First-principles data

According to DFT (r2SCAN), Sc3SiSb (space group P4/nmm) has a volume of 22.4 Å³/atom. At the r2SCAN+rVV10 level, orthorhombic Rb₂Nb₄₀Sb₁₁Te₄I₂ (space group Imm2) shows a volume of 21.6 Å³/atom. At the r2SCAN+rVV10 level, HgBe3Te4 (space group P-43m) shows a computed lowest direct bandgap of 1.28 eV. According to DFT (r2SCAN), monoclinic Ba₃AgTeO₆Cl (space group P2₁/m) has a ΔHf of -2.19 eV/atom. At the DFT (r2SCAN) level, a (001)-oriented surface of monoclinic TaAgAl (space group P2/m) shows a surface energy γ of 0.90 J m-2. According to hybrid DFT (HSE06), monoclinic LiSc₂Ti₂N₅ (space group C2) has a net spin moment of 0.00 μ_B/atom. At the DFT (r2SCAN) level, SrYScHf2N5 (space group P63mc) shows a net spin moment of 0.00 μ_B/atom. At the DFT (r2SCAN) level, orthorhombic Ti₂PbO (space group Cmcm) shows a D_calc of 7.77 g cm⁻³, an energy relative to the most stable decomposition products of 197 meV per atom, a cohesive energy of the solid of 5.05 eV/atom and a N(EF) of 0.51 per eV per atom. According to DFT (r2SCAN), hexagonal Zr₃₅Po (space group P-6m2) has a net spin moment of 0.00 μ_B/atom. At the r2SCAN+rVV10 level, rhombohedral LaZnAsO (space group R-3m) shows a volume of 19.3 Å³/atom. At the r2SCAN+rVV10 level, a (116)-oriented surface of tetragonal B₂AsP (space group I-42d) (remark: may be polar) shows a surface energy γ of 2.06 J m-2. According to DFT (r2SCAN), the (023) surface of Zr3O3N2 (space group Cmcm) has a surface energy γ of 1.18 J m-2. According to DFT (r2SCAN), a (010)-oriented surface of orthorhombic K₂CdZnP₂ (space group Pmmn) has an ionization potential (IP) of 0.95 eV. According to DFT (r2SCAN), Hf6PdAu (space group Pm-3) has a ΔHf of -0.27 eV/atom. According to DFT (r2SCAN), a (112)-oriented surface of tetragonal BaCrO₄ (space group I4₁/a) (nonmagnetic calculation) has a surface energy γ of 0.42 J m-2. At the DFT (r2SCAN) level, orthorhombic Y₂RhCuAs₂ (space group Pmmn) shows a net spin moment of 0.00 μ_B/atom.